Computed values

According to LDA, a neutral H interstitial in CsLaPbF6 (P3) (27-atom cell, from the pure elements) (remark: doubtful) has a ΔE_f of 1.86 eV.

At the PBEsol level, CoPt2Ni intermetallic (R-3m, No. 166) shows a density of electronic states g(E) within roughly 0.2 eV on either side of the Fermi level of 1.117 states/eV per atom, a mean Fermi speed of 3.624 10⁵ m/s, a DOS spin polarization near E_F of -61.12 %, a G_VRH of 116.4 GPa, a polycrystalline Young's modulus (Hill) of 302.9 GPa and an elastic modulus C11 of 445.4 GPa.

At the PBEsol level, Rh4PdGa5 intermetallic (P4/mmm, No. 123) shows a density of electronic states g(E) within roughly 0.2 eV on either side of the Fermi level of 0.349 states/eV per atom, a G_VRH of 58.71 GPa, a polycrystalline Young's modulus (Hill) of 160.4 GPa, an elastic modulus C11 of 291.1 GPa, an elastic modulus C12 of 143.4 GPa and an elastic modulus C13 of 172.2 GPa.

According to HISS, a SrAgTeF(100) slab (P4/nmm, No. 129) (d_slab = 6.4 Å) (remark: doubtful: it includes the strain energy of another functional's geometry) has a surface energy per unit area of 0.57 J/m^2.

According to r2SCAN, a neutral In-on-Sc antisite in Sc2In3GaN6 (C2/m) (36-atom cell) (remark: doubtful: the cells may differ in a second way, such as a distortion that only some of them made, so their differences needn't come from the stated change) has a largest host-atom relaxation distance of 0.270 angstrom.

According to TM, a (101) slab of AgAl8 intermetallic (I4/mmm, No. 139) (d_slab = 10.9 Å) has a density of electronic states g(E) within roughly 0.2 eV on either side of the Fermi level of 0.458 states/eV per atom.

According to PBEsol, a Zr-for-Hf substitution in hafnium aluminum phosphide (Hf4AlP) (I422, No. 97) (on 1 of 16 sublattice sites) has a density of electronic states g(E) within roughly 0.4 eV on either side of the Fermi level of 0.511 states/eV per atom.

According to PET-OMat-S (machine-learned potential), a Sn-for-Sb substitution (site 5 of 5) in Ga5AlPSb5 (P1, No. 1) (on 1 of 10 sublattice sites) has a substitutional energy of 0.77 eV.

According to r2SCAN, La2ScTe2S2 (I4/mmm) has an enthalpy of formation of -2.04 eV/atom.

At the LDA level, a Sb-for-P substitution in AgCu2PS4 (Pmn2_1, No. 31) (on 1 of 4 sublattice sites) (remark: doubtful: it includes the strain energy of another functional's geometry) shows a substitutional energy of 1.24 eV.

At the PET-OMat-S (machine-learned potential) level, ordered Hf4Al0.5Ga0.5GeB2 (Imm2, No. 44) shows a Debye characteristic temperature from elastic data of 335.3 K.

At the DD-PBE0 level, a S-for-I substitution in calcium manganese iodide (CaMn2I6) (P-31m, No. 162) (on 1 of 18 sublattice sites) shows a calculated widest band gap in the vicinity of the Fermi level of 2.422 eV, a total magnetic moment per cell of 29 μB and a maximum spin magnetic moment on a single atom of 4.524 μB.

At the r2SCAN+rVV10 level, a (101) slab of scandium iron aluminum germanide (Sc2FeAl4Ge2) (I4/mmm, No. 139) (d_slab = 7.8 Å) shows a density of electronic states g(E) within roughly 0.2 eV on either side of the Fermi level of 0.551 states/eV per atom.

At the PBEsol+DMFT level, FeCo3Si4 (R3) shows a largest screened d-shell local moment in the paramagnetic phase of 0.365 μB and a largest instantaneous d-electron local moment of 1.626 μB.

According to r2SCAN, a neutral P-on-Fe antisite defect in filled skutterudite ThFe4P12 (34-atom supercell, referenced to the pure elements) has a ΔE_f of 5.03 eV.

At the r2SCAN level, a neutral Sn-on-Nb antisite defect (site 5 of 6) in Nb14PtSn intermetallic (Cmmm, No. 65) (supercell of 32 atoms) shows a density of electronic states g(E) within roughly 0.4 eV on either side of the Fermi level of 0.882 states/eV per atom.

At the HSE06+D3(BJ) level, SiTeI (C2/m, No. 12) shows a bulk modulus of 21 GPa.

At the PBEsol level, ordered Ba0.5Sr0.5RuO3 (Imm2, No. 44) shows a net magnetization of 0.33 Bohr magnetons per atom.

According to r2SCAN+rVV10, a Cs2Cd2SPo2(010) slab (C2/m, No. 12) (d_slab = 4.7 Å) (remark: doubtful: it includes the strain energy of another functional's geometry) has a surface energy per unit area of 0.35 J/m^2.

At the r2SCAN+SOC level, Au2Zn2In intermetallic (P4/mbm, No. 127) shows an atomic volume of 17.8 A^3/atom.

At the r2SCAN level, cesium copper arsenide (CsCuAs) (C2/m, No. 12) shows a lattice constant a of 14.09 angstrom, a b-axis length of 4.168 angstrom and a c-axis length of 6.747 angstrom.

At the HSE06 level, Cr2Ag2SbS6 (C2/m, No. 12) shows an enthalpy of formation of -0.56 eV/atom.

At the LDA level, a neutral Al-on-B antisite (site 2 of 2) in CaAlB3O7 (Cmme) (48-atom cell, from the pure elements) (remark: doubtful: it includes the strain energy of another functional's geometry) shows a ΔE_f of 0.17 eV.

According to LMBJ, a Zn-for-Al substitution in Rh2O3(II)-type aluminum(III) oxide (on 1 of 16 sublattice sites) has a total magnetic moment per cell of 1 μB and a maximum spin magnetic moment on a single atom of 0.294 μB.